Calculated properties

r2SCAN+U+rVV10 run on FeB2F8 in C2/m finished: electrons per atom (filled shells, Fe 3d) = 6.1, band centre from the valence band top (filled shells, Fe 3d) = -3.16 eV, electrons per atom (filled shells, B 2p) = 0.8, band centre from the valence band top (filled shells, B 2p) = -7.25 eV, electrons per atom (filled shells, F 2p) = 5.5, band centre from the valence band top (filled shells, F 2p) = -5.03 eV
r2SCAN meta-GGA run on pachnolite (NaCaAlF6·H2O) finished: electrons per atom (filled shells, Al 3p) = 0.5, band centre from the valence band top (filled shells, Al 3p) = -3.16 eV, electrons per atom (filled shells, O 2p) = 5.0, band centre from the valence band top (filled shells, O 2p) = -2.41 eV, electrons per atom (filled shells, H 1s) = 0.3, band centre from the valence band top (filled shells, H 1s) = -5.56 eV
r2SCAN+rVV10 run on C15H10Cl2O2 in P-1 finished: electrons per atom (filled shells, Cl 3p) = 5.0, band centre from the valence band top (filled shells, Cl 3p) = -3.80 eV
r2SCAN+rVV10 run on La4AsP2S in Imma finished: electrons per atom (filled shells, La 5d) = 1.9, electrons per atom (filled shells, La 4f) = 0.2, band centre from the Fermi level (filled shells, La 4f) = -2.20 eV, electrons per atom (filled shells, As 4s) = 1.5, band centre from the Fermi level (filled shells, As 4s) = -10.28 eV, electrons per atom (filled shells, As 4p) = 3.8
r2SCAN meta-GGA run on Fe2U3C5 in I4/mmm finished: electrons per atom (filled shells, C 2p) = 3.0, band centre from the Fermi level (filled shells, C 2p) = -4.06 eV
r2SCAN meta-GGA run on CrNa2Se3 in C2/m finished: electrons per atom (filled shells, Cr 3d) = 4.7, band centre from the Fermi level (filled shells, Cr 3d) = -1.89 eV, electrons per atom (filled shells, Se 4p) = 4.8, band centre from the Fermi level (filled shells, Se 4p) = -2.01 eV
r2SCAN meta-GGA run on Sn2PtPdZr2 in Pm finished: electrons per atom (filled shells, Zr 4d) = 2.9, band centre from the valence band top (filled shells, Zr 4d) = -2.11 eV, electrons per atom (filled shells, Pd 4d) = 9.2, band centre from the valence band top (filled shells, Pd 4d) = -3.81 eV, electrons per atom (filled shells, Pt 5d) = 8.9, band centre from the valence band top (filled shells, Pt 5d) = -3.91 eV
r2SCAN meta-GGA run on IrY3C4 in Immm finished: electrons per atom (filled shells, Y 4d) = 2.0, band centre from the Fermi level (filled shells, Y 4d) = -3.40 eV, electrons per atom (filled shells, Ir 5d) = 7.6, band centre from the Fermi level (filled shells, Ir 5d) = -3.36 eV, electrons per atom (filled shells, C 2p) = 3.2, band centre from the Fermi level (filled shells, C 2p) = -4.45 eV
r2SCAN meta-GGA run on TaZr2C3 in Pnma finished: electrons per atom (filled shells, Zr 4d) = 2.8, electrons per atom (filled shells, Ta 5d) = 3.6, electrons per atom (filled shells, C 2p) = 3.3, band centre from the Fermi level (filled shells, C 2p) = -3.61 eV
r2SCAN meta-GGA run on CuSr2Te2F2 in P-4m2 finished: electrons per atom (filled shells, F 2p) = 5.8, band centre from the Fermi level (filled shells, F 2p) = -5.77 eV
r2SCAN+U run on RhCoTeO6 in P-31c finished: electrons per atom (filled shells, Te 5p) = 1.2, band centre from the Fermi level (filled shells, Te 5p) = -6.52 eV, electrons per atom (filled shells, O 2p) = 4.9, band centre from the Fermi level (filled shells, O 2p) = -3.84 eV
r2SCAN meta-GGA run on TlPdDy in P-62m finished: electrons per atom (filled shells, Dy 5d) = 2.0, band centre from the Fermi level (filled shells, Dy 5d) = -2.37 eV, electrons per atom (filled shells, Pd 4d) = 9.3, band centre from the Fermi level (filled shells, Pd 4d) = -3.23 eV, electrons per atom (filled shells, Tl 6s) = 1.3, band centre from the Fermi level (filled shells, Tl 6s) = -7.03 eV